Crystal; Case; Functional; Remark; Result
amorphous In-Zn oxide (In:Zn = 1:3); "O atom (bonded to 4 Zn; 3.19 Å from the defect) at an O vacancy (charge +2; the missing O was bonded to 1 In and 3 Zn; nearest metals Zn at 2.2 Å, Zn at 2.4 Å, Zn at 2.4 Å, In at 2.6 Å and Zn at 3.1 Å)"; r²SCAN; "such values missed their lab check; a learned potential made the glass"; "quadrupole coupling C_Q of ¹⁷O 3.02 MHz; field-gradient asymmetry η 0.88"
a-In–Ga–Zn–O with cation ratio In:Ga:Zn = 1:1:2; "O atom (bonded to 1 In and 2 Ga; 3.02 Å from the defect) at an O vacancy (charge 0; the missing O was bonded to 2 Ga and 1 Zn; nearest metals Ga at 1.5 Å, Ga at 1.7 Å, Zn at 2.0 Å, Zn at 3.5 Å and Ga at 3.6 Å)"; r²SCAN; "such values missed their lab check; a learned potential made the glass"; "quadrupole coupling C_Q of ¹⁷O 5.16 MHz; field-gradient asymmetry η 0.47"
amorphous InGaO_x (In/Ga = 1/5); "O atom (bonded to 1 In and 2 Ga; 3.46 Å from the defect) at an O vacancy (charge 0; the missing O was bonded to 3 Ga; nearest metals Ga at 1.4 Å, Ga at 1.7 Å, Ga at 2.1 Å, Ga at 3.1 Å and Ga at 3.6 Å)"; HSE06 on r2SCAN geometries; "such values missed their lab check; a learned potential made the glass"; quadrupole coupling C_Q of ¹⁷O 5.32 MHz
a-In–Ga–Zn–O with cation ratio In:Ga:Zn = 1:2:1; O atom (bonded to 1 In, 1 Ga and 1 Zn at 1.81 to 2.06 Å), quenched, defect-free, sample ID 5; r²SCAN; "such values missed their lab check; a learned potential made the glass"; "quadrupole coupling C_Q of ¹⁷O 5.26 MHz; field-gradient asymmetry η 0.86"
amorphous Ga2O3; "O atom (bonded to 3 Ga; 3.71 Å from the defect) at an O vacancy (charge 0; the missing O was bonded to 3 Ga; nearest metals Ga at 1.4 Å, Ga at 1.7 Å, Ga at 2.5 Å, Ga at 3.3 Å and Ga at 3.4 Å)"; HSE06 on r2SCAN geometries; "such values missed their lab check; a learned potential made the glass"; quadrupole coupling C_Q of ¹⁷O 5.64 MHz
a-In–Ga–Zn–O with cation ratio In:Ga:Zn = 1:4:1; O atom (bonded to 1 In and 2 Ga at 1.87 to 2.10 Å), quenched, defect-free, sample ID 8; r²SCAN; "such values missed their lab check; a learned potential made the glass"; "quadrupole coupling C_Q of ¹⁷O 3.29 MHz; field-gradient asymmetry η 0.69"
a-In–Ga–Zn–O with cation ratio In:Ga:Zn = 3:2:1; "O atom (bonded to 2 In and 1 Ga; 3.22 Å from the defect) at an O vacancy holding two H (charge +2; as one H on metal and a hydroxyl; the missing O was bonded to 2 In, 1 Ga and 1 Zn; nearest metals Zn at 1.8 Å, Ga at 1.9 Å, In at 2.8 Å, In at 2.8 Å and In at 3.2 Å)"; r²SCAN; "such values missed their lab check; a learned potential made the glass"; "quadrupole coupling C_Q of ¹⁷O 4.97 MHz; field-gradient asymmetry η 0.32"
amorphous Ga-Zn oxide (Ga:Zn = 1:2); "O atom (bonded to 1 Ga and 3 Zn; 3.35 Å from the defect) at interstitial H (charge -1; as H on metal; nearest metals Zn at 1.6 Å, Zn at 1.7 Å, Zn at 2.0 Å, Zn at 2.7 Å and Zn at 3.4 Å)"; HSE06 on r2SCAN geometries; "such values missed their lab check; a learned potential made the glass; usually not the lowest form at this charge"; quadrupole coupling C_Q of ¹⁷O 4.19 MHz
a-In–Ga–Zn–O with cation ratio In:Ga:Zn = 1:3:2; "O atom (bonded to 1 In, 1 Ga and 1 Zn; 3.72 Å from the defect) at interstitial H (charge -1; as H on metal; nearest metals Ga at 1.8 Å, In at 2.1 Å, Ga at 2.5 Å, Zn at 2.6 Å and Ga at 2.6 Å)"; HSE06 on r2SCAN geometries; "such values missed their lab check; a learned potential made the glass; usually not the lowest form at this charge"; quadrupole coupling C_Q of ¹⁷O 4.17 MHz
a-In–Ga–Zn–O with cation ratio In:Ga:Zn = 2:1:2; "O atom (bonded to 1 In, 1 Ga and 2 Zn; 2.49 Å from the defect) at an O vacancy (charge 0; the missing O was bonded to 2 In and 2 Ga; nearest metals In at 1.9 Å, Ga at 2.1 Å, Ga at 2.2 Å, In at 2.4 Å and Zn at 2.9 Å)"; LAK on r2SCAN geometries; "such values missed their lab check; a learned potential made the glass; it may ionize in a larger cell; the sign means little, as η is near 1"; quadrupole coupling C_Q of ¹⁷O -2.36 MHz
amorphous Ga-Zn oxide (Ga:Zn = 1:1); "O atom (bonded to 1 Ga and 2 Zn; 3.34 Å from the defect) (the lower in coupling of 2 such) at an O vacancy (charge 0; the missing O was bonded to 1 Ga and 3 Zn; nearest metals Zn at 1.5 Å, Zn at 1.6 Å, Zn at 1.9 Å, Ga at 1.9 Å and Zn at 3.7 Å)"; LAK on r2SCAN geometries; "such values missed their lab check; a learned potential made the glass"; quadrupole coupling C_Q of ¹⁷O 4.85 MHz
a-In–Ga–Zn–O with cation ratio In:Ga:Zn = 1:1:4; "O atom (bonded to 1 In, 1 Ga and 1 Zn; 3.29 Å from the defect) at an O vacancy (charge +2; the missing O was bonded to 1 Ga and 3 Zn; nearest metals Ga at 1.8 Å, Zn at 2.0 Å, Zn at 2.3 Å, Zn at 2.5 Å and Ga at 2.9 Å)"; r²SCAN; "such values missed their lab check; a learned potential made the glass"; "quadrupole coupling C_Q of ¹⁷O 4.36 MHz; field-gradient asymmetry η 0.66"